Simulation summary

## tetragonal VRh8 intermetallic (I4/mmm, no. 139), (1 0 0) face, 8.0 Å thick film
HSE06 results
DOS within ~0.2 eV of EF: 0.776 states/eV per atom

## monoclinic SbP5 (0 0 1) surface (P2_1/m, no. 11), 10.8 Å thick film
PBEsol results
DOS within ~0.2 eV of EF: 0.104 states/eV per atom

## rhombohedral polonium (10-11) surface, 13.1 Å thick film
PBEsol+SOC results
DOS within ~0.2 eV of EF: 0.469 states/eV per atom

## Hf3Ir2RhAl3 (P-62m), (10-10) surface, 12.4 Å film
PBEsol results
DOS within ~0.2 eV of EF: 0.646 states/eV per atom

## HfMoSi4 (P4/mmm), (101) surface, 12.0 Å film
WC results
DOS within ~0.2 eV of EF: 0.464 states/eV per atom

## rhombohedral V2IrC (vanadium iridium carbide) (R3m, no. 160), (11-20) face, 5.6 Å thick film
HSE06 results
DOS within ~0.2 eV of EF: 0.566 states/eV per atom

## orthorhombic La2Ir2Ni intermetallic (Immm, no. 71), (1 0 0) face, 6.4 Å thick film
HSE06 results
DOS within ~0.2 eV of EF: 0.713 states/eV per atom

## hexagonal Ag3Te (silver telluride) (P6_3/mmc, no. 194)
mBEEF results
DOS within ~0.2 eV of EF: 0.170 states/eV per atom

## PtPd4Bi intermetallic, film with its surfaces parallel to the (010) planes, approximately 8 Å thick, indexed in the ordered unit cell, with Zn on the outermost Pd sites
HSE06 results
DOS within ~0.2 eV of EF: 0.343 states/eV per atom

## 9R lithium (0001) surface (R-3m, no. 166), 14.9 Å thick film
r²SCAN+D4 results
DOS within ~0.2 eV of EF: 0.492 states/eV per atom

## RhPt2Ga2 (P-3m1), (0001) surface, 10.4 Å film
PBEsol results
remark: doubtful
DOS within ~0.2 eV of EF: 0.422 states/eV per atom

## orthorhombic ZrMoSi (zirconium molybdenum silicide) (Pnma, no. 62), (0 0 1) face, 16.3 Å thick film
optB88-vdW results
DOS within ~0.2 eV of EF: 0.570 states/eV per atom

## NiBiTe (Pmn21)
PBEsol results
DOS within ~0.2 eV of EF: 0.591 states/eV per atom
Hill-averaged shear modulus GH: 36.24 GPa
Young's modulus (Voigt–Reuss–Hill average): 95.49 GPa
Poisson's ratio (Hill): 0.317
longitudinal wave speed cL in a polycrystal: 3.741 km s⁻¹
shear sound speed (polycrystalline): 1.935 km s⁻¹

## tetragonal W2Rh3Zn intermetallic (P4/mmm, no. 123), (1 1 0) face, 7.8 Å thick film
r²SCAN results
DOS within ~0.2 eV of EF: 0.801 states/eV per atom

## orthorhombic TiMo6 intermetallic (Fmmm, no. 69), (1 0 0) face, 7.8 Å thick film
LDA results
DOS within ~0.2 eV of EF: 0.992 states/eV per atom

## tetragonal LaAu2Zn2 intermetallic (I4/mmm, no. 139), (1 0 0) face, 6.1 Å thick film
r²SCAN+SOC results
DOS within ~0.2 eV of EF: 0.605 states/eV per atom

## tetragonal Ca4Zn3In intermetallic (I4/mmm, no. 139), (1 0 0) face, 10.4 Å thick film
HSE06 results
remark: doubtful
DOS within ~0.2 eV of EF: 0.401 states/eV per atom

## Hf6Sn2Ge (P-62m)
SG4 results
DOS within ~0.2 eV of EF: 0.359 states/eV per atom

## rhombohedral manganese (R-3m, no. 166)
r²SCAN results
DOS within ~0.2 eV of EF: 1.302 states/eV per atom
avg. Fermi velocity vF: 2.996 10⁵ m/s

## Ca2Rh (Fm-3m), (111) surface, 3.9 Å film
r²SCAN results
DOS within ~0.2 eV of EF: 0.760 states/eV per atom

## tetragonal Nb8Co intermetallic (I4/mmm, no. 139), (1 0 0) face, 14.4 Å thick film
PBEsol results
DOS within ~0.2 eV of EF: 1.131 states/eV per atom
spin polarisation near the Fermi level: 4.38 %
largest atomic spin magnetic moment: 0.741 μB

## La2SnO (lanthanum tin oxide), film with its surfaces parallel to the (001) planes, ≈9-Å-thick layer, indices in the ordered crystal's lattice basis
HSE06 results
DOS within ~0.2 eV of EF: 0.168 states/eV per atom

## TiCu3 (Pmmn), (100) surface, 6.4 Å film
r²SCAN+D3(BJ) results
DOS within ~0.2 eV of EF: 0.941 states/eV per atom

## triclinic La8CuSn2 intermetallic (P-1, no. 2), (0 1 0) face, 12.9 Å thick film
HSE06 results
DOS within ~0.2 eV of EF: 0.639 states/eV per atom

## tetragonal chromium phosphide (I4_1md, no. 109)
OFR2 results
DOS within ~0.2 eV of EF: 0.924 states/eV per atom
avg. Fermi velocity vF: 2.356 10⁵ m/s

## monoclinic Ti3Cu2Al4 intermetallic (C2/m, no. 12), (0 1 0) face, 8.5 Å thick film
HISS results
DOS within ~0.2 eV of EF: 0.414 states/eV per atom

## tetragonal Ga2GeBi (I-42d, no. 122)
r²SCAN results
DOS within ~0.2 eV of EF: 0.481 states/eV per atom

## tetragonal Rh3Pt intermetallic (P4/mmm, no. 123), (1 1 0) face, 7.6 Å thick film
r²SCAN results
DOS within ~0.2 eV of EF: 1.703 states/eV per atom

## orthorhombic Y3RhPd2InSn2 (0 1 0) surface (Amm2, no. 38), 19.9 Å thick film
SOGGA results
remark: doubtful
DOS within ~0.2 eV of EF: 0.504 states/eV per atom

## monoclinic TaMoSe4 (tantalum molybdenum selenide) (Pm, no. 6), atomically thin sheet, 1L nanosheet
HSE12s results
DOS within ~0.2 eV of EF: 0.385 states/eV per atom

## Sc3Te4 (C2/m), (001) surface, 18.8 Å film
vdW-DF2 results
DOS within ~0.2 eV of EF: 0.561 states/eV per atom

## tetragonal Nb2Rh intermetallic (I4/mcm, no. 140), (1 0 1) face, 8.0 Å thick film
r²SCAN+SOC results
DOS within ~0.2 eV of EF: 1.135 states/eV per atom